[PBE+D3] Bi3SbS3Te3, atomically thin sheet, -2% biaxial strain in its plane (remark: doubtful): EA = 4.37 eV
[LDA] CdAl [Pm-3m]: density of states within about 0.2 eV of the Fermi energy = 0.416 states/eV per atom
[PBEsol] GeSn2N4 [Pm] (remark: doubtful: it includes the strain energy of another functional's geometry): formation enthalpy = 0.15 eV/atom
[r2SCAN] ordered Si0.5Ge0.5 [P3m1]: formation enthalpy = 0.02 eV/atom
[PET-OMat-S (machine-learned potential)] FeAuNi2 [Pmma]: Hill shear modulus = 55.45 GPa, Hill Young's modulus E_H = 149.0 GPa, VRH Poisson's ratio = 0.343, aggregate compressional wave velocity V_P = 4.432 km s⁻¹, polycrystalline transverse sound velocity = 2.164 km s⁻¹, Debye characteristic temperature from elastic data = 308.0 K
[AM05] LiCu6Cd [P4/mmm] (remark: doubtful: it relaxed to a cell whose proportions differ from the given one's by over 8%): lowest zone-center optical phonon frequency (negative if imaginary) = 107.5 cm^-1
[PBEsol] spinel zinc ferrite, spins ferromagnetic (remark: doubtful): magnetization M = 1.06 μ_B/atom
[HSE06] InFe3O6 [R3]: calculated energy band gap = 3.32 eV
[LDA] Sc5SbSe4Te5 [Cm] (remark: doubtful: the gap is so narrow that the bands may be inverted): directional harmonic mean hole mass ⟨1/m_h*⟩⁻¹ = 0.468 mₑ
[LDA] TaNb2C3 [P-6m2], on the lattice of TaNb2N3: density of states within about 0.2 eV of the Fermi energy = 0.687 states/eV per atom
[r2SCAN] Cd2SbCl [R-3m]: average volume per atom = 26.8 Å³ per atom
[MACE-MPA-0 (machine-learned potential)] BaSrInBiSe6 [F-43m] (remark: without LO-TO splitting): ω_max(Γ) = 196 cm^-1